DFT results

| crystal | case | method | remark | core-level Hf 4f7/2 binding-energy shift (relative to the substrate's own line) [eV] |
|---|---|---|---|---|
| HfO₂ (amorphous, 6.7 surface F per nm²) | surface Hf atom (bonded to 3 O, 3 F and H, and to C and Zn of the adsorbate; 2.6 Å below the adsorbate-free surface's top heavy atom) beside intact adsorbed ZnEt2, coverage 0.84 per nm² | PBEsol ΔSCF on r2SCAN+rVV10 geometries | its lab check passed, but had no case like this; one small patch, and a learned potential made the glass; the surface is metastable, as it has a lower form; a bond of the surface opens; less sure for a transition metal in a compound | 0.52 |